bare InP(110), etch step SF4(g) → 2 F (each on 1 In) + SF2 (on 1 P) (SF4 breaking its S-F bond), 1.47 nm² cell
functional: r²SCAN+rVV10
remark: the saddle may be that of another motion
interatomic F-S distance in the activated complex (bond cleaved by the reaction): 2.15 Å
lower-bound estimate of the imaginary harmonic frequency at the transition state: 82 cm⁻¹